First-principles data

Zr3Ta6BC2 (C2/m)
functional: DFT-PBEsol
average nearest-neighbor distance around C (CN = 6): 2.218 Å
average nearest-neighbor distance around B (CN = 6): 2.274 Å

Ta2Nb2W4BC3 (Cm)
functional: DFT-r2SCAN
average nearest-neighbor distance around C (CN = 6): 2.162 Å
average nearest-neighbor distance around B (CN = 6): 2.168 Å